With HSE06, we obtain for a neutral Ag vacancy in Ag2Ga2STe3 in C2 (32-atom cell, from the pure elements) (remark: doubtful: it includes the strain energy of another functional's geometry) a formation energy of 1.2 eV.
Calculations on a neutral lithium antisite on the niobium site in LiBa3Nb2O9 in P-3m1, No. 164 (30-atom supercell, elemental reference states) with r2SCAN+D3(BJ)-ATM yield a formation energy of 13.3 eV.
With r²SCAN, we obtain for a neutral lithium interstitial defect in In2Al3As4Sb in I-4m2, No. 119 (30-atom supercell, elemental reference states) a formation energy of 0.5 eV.
With PBEsol, we obtain for a neutral zirconium antisite on the silver site in Zr2AuAg in P4mm, No. 99 (32-atom supercell, elemental reference states) a formation energy of 1.1 eV.
With PBEsol, we obtain for a neutral tin vacancy (14-fold site) in martensitic NbCo2Sn (32-atom supercell, elemental reference states) a formation energy of 2.7 eV.
With r²SCAN, we obtain for a neutral cesium vacancy (6-fold site) in Cs3CoH6 in Fm-3m, No. 225 (30-atom supercell, elemental reference states) a formation energy of 1.4 eV.
With r²SCAN, we obtain for a neutral Bi vacancy in Ba5Sn2Bi in I4/mcm (32-atom cell, from the pure elements) a formation energy of 3.6 eV.
Calculations on a neutral Cu vacancy (site 1 of 5) in AgCu7 in P2/m (32-atom cell, Cu-rich) with optPBE-vdW (remark: doubtful: it includes the strain energy of another functional's geometry) yield a formation energy of 0.8 eV.
With HSE06, we obtain for a neutral phosphorus vacancy (next to 3 Al and 1 In) in InAl5P6 in C222, No. 21 (24-atom supercell, elemental reference states) (remark: doubtful: it includes the strain energy of another functional's geometry) a formation energy of 4.0 eV.
Calculations on a neutral aluminum vacancy (site 1 of 2) in In3GaAl2As6 in Cm, No. 8 (36-atom supercell, elemental reference states) with OFR2 (remark: doubtful: it includes the strain energy of another functional's geometry) yield a formation energy of 4.1 eV.
Calculations on a neutral C vacancy (site 3 of 6) in ZrTaC2 in P3m1 (36-atom cell, from the pure elements) with MS-PBEl (remark: doubtful: it includes the strain energy of another functional's geometry) yield a formation energy of 0.3 eV.
With MACE-MPA-0 (machine-learned potential), we obtain for a neutral indium vacancy (next to 12 Cu, 1 In and 3 Sn) in Cu8In3Sn in Cm, No. 8 (36-atom supercell, elemental reference states) a formation energy of 0.4 eV.
Calculations on a neutral calcium vacancy (next to 7 Au, 4 Ca and 5 Si) in Ca4Au5Si3 in Cm, No. 8 (36-atom supercell, elemental reference states) with HSE06 (remark: doubtful: it includes the strain energy of another functional's geometry) yield a formation energy of 2.8 eV.
Calculations on a neutral hydrogen interstitial defect in TaPtTe5 in Cmcm, No. 63 (42-atom supercell, elemental reference states) with r2SCAN+rVV10 (remark: doubtful: it includes the strain energy of another functional's geometry) yield a formation energy of 0.9 eV.
With PBEsol, we obtain for a neutral oxygen vacancy (site 4 of 4) in Na4TiO4 in P-1, No. 2 (36-atom supercell, elemental reference states) a formation energy of 5.5 eV.
With TM, we obtain for a neutral germanium vacancy (site 1 of 3) in ordered Si0.5Ge0.5 in P63mc, No. 186 (supercell of 36 atoms, under germanium-rich conditions) (remark: doubtful: it includes the strain energy of another functional's geometry) a formation energy of 3.3 eV.